Calculated properties

Calculations on the ligand transfer F* + Al(CH3)3 → CH3* + AlF(CH3)2, which hands CH3 to a top Al atom (originally bonded to 3 O and 3 F; already with 2 CH3 in place of as many F) on F-terminated α-Al2O3(0001) (15.3 F/nm²) (1.37 nm² cell) with r2SCAN+rVV10 (remark: a surface atom is also pulled from its site; other bonds change too) yield a ΔZPE of reaction (separated reactants → separated products) of -0.01 eV.
With r2SCAN+rVV10, we obtain for the reaction O-H* + O-Sn(NMe2)3* → (O)2Sn(NMe2)2* + HNMe2 (later ligand exchange; following O-H* + Sn(NMe2)4 → O-Sn(NMe2)3* + HNMe2; the grafted Sn is bonded to one O of the surface) on dimerized silicon (100)-(2×1) whose dimers each carry one hydrogen atom and one OH group, the latter always on the same side of the row (1.18 nm² cell) (remark: may be largely strain) a zero-point correction to the reaction energy to the separated products of 0.01 eV.
Calculations on the etch step (*Ge)2(*SiF)GeF → the surface without it + GeF2(g) (GeF2 leaving, with its neighbour's F; once the site has reacted with 1 F2) on clean, dimer-reconstructed Si0.5Ge0.5(100) with buckled dimers in a p(2×2) cell (1.22 nm² cell) with r2SCAN+rVV10 (remark: for the first to leave a perfect terrace; one random arrangement of the alloy; other bonds change too) yield a zero-point correction to the reaction energy to the separated products of -0.11 eV.
With r2SCAN+rVV10, we obtain for the reaction O-Mn(C5H5)* + H2 → O-MnH* + CpH (co-reactant's ligand exchange; following O-H* + MnCp2 → O-Mn(C5H5)* + CpH; the grafted Mn is bonded to one O and one OH of the surface) on α-cristobalite SiO2(101) with 4.9 Q3 silanols (single Si-OH) per nm² (1.63 nm² cell) (remark: a second program differs on some of this step's energies; the reference surface isn't in its lowest form; the reference surface relaxed to a lower form) a ΔZPE of reaction (separated reactants → separated products) of 0.15 eV.
With r2SCAN+rVV10, we obtain for the reaction SiH4(g) + NH2* → NH(SiH3)* + H2(g) (exchange with a surface group; the molecule's Si atom gives one of its own H atoms to the leaving group, and takes the surface's) at a surface In atom on otherwise hydrogen-covered InN(0001) surface (H on three top atoms in four, a neighbouring In bears H, 1.30 nm² cell) (remark: the surface rearranged as it relaxed) a ΔZPE of reaction (separated reactants → separated products) of -0.19 eV.
With r2SCAN+rVV10, we obtain for the ligand transfer F* + BCl3 → Cl* + BFCl2, which hands Cl to a top Mg atom (originally bonded to 5 F; already with 1 Cl in place of as many F) on MgF2(110) (1.58 nm² cell) (remark: the product has a lower form) a ΔZPE of reaction (separated reactants → separated products) of 0.02 eV.
With r2SCAN+rVV10, we obtain for the reaction BH3 → BH2* + H* (dissociative adsorption) on bare cubic TaN(100), distorted (1.54 nm² cell) (remark: a structure isn't fully relaxed; its electronic state is in doubt; the ideal slab's distortion is peculiar to this cell) a zero-point vibrational energy (ZPVE) correction to the reaction energy of the product relative to the separated reactants of 0.09 eV.
Calculations on the reaction La-O + HBr → La-Br + H-O of one molecule with one La-O bond in amorphous-phase La2O3 (at one 2.48 Å bond picked as typical, with the attacked La bonded to 7 O, and the leaving O to 4 La at angles of 93°, 98° and 103° to the bond) with r2SCAN+rVV10 (remark: a learned potential made the glass; other bonds change too; the molecule falls apart with no barrier; the attacked bond doesn't fully break; includes a lasting rearrangement of the glass) yield a zero-point contribution to the energy of reaction (referenced to the isolated molecule and pristine glass) of 0.16 eV.
With r2SCAN+rVV10, we obtain for the etch step HF(g) → F (on 1 Ti) + H (on 1 O), with the surface's Ti-O parted (HF splitting its H-F bond, starting over Ti and O) on bare anatase TiO2(001) (1.28 nm² cell) (remark: the surface is metastable, as it has a lower form) a zero-point vibrational energy correction to the reaction energy, separated reactants to product of 0.11 eV.
Calculations on the reaction Zn-O + HF → Zn-F + H-O of one molecule with one Zn-O bond in amorphous-phase Zn2SiO4 (at one 2.03 Å bond picked for a low product, with the attacked Zn bonded to 4 O, and the leaving O to 1 Si and 2 Zn at angles of 91° and 139° to the bond) with r2SCAN+rVV10 (remark: a learned potential made the glass; other bonds change too; the molecule splits at another bond first; the attacked bond doesn't fully break) yield a zero-point contribution to the energy of reaction (referenced to the isolated molecule and pristine glass) of 0.07 eV.
Calculations on the ligand transfer F* + AlCl(CH3)2 → CH3* + AlFCl(CH3), which hands CH3 to a top Sc atom (originally bonded to 5 F; already with 2 CH3 in place of as many F) on ScF3(100), fivefold site (1.62 nm² cell) with r2SCAN+rVV10 (remark: other bonds change too; the product has a lower form) yield a ΔZPE of reaction (separated reactants → separated products) of -0.01 eV.
Calculations on the reaction Sn-O + HCl → Sn-Cl + H-O of one molecule with one Sn-O bond in amorphous SnO2 (at one 2.22 Å bond picked as typical, with the attacked Sn bonded to 7 O, and the leaving O to 3 Sn at angles of 113° and 139° to the bond) with r2SCAN+rVV10 (remark: a learned potential made the glass; other bonds change too; the molecule falls apart with no barrier; the attacked bond doesn't fully break) yield a zero-point contribution to the energy of reaction (referenced to the isolated molecule and pristine glass) of 0.19 eV.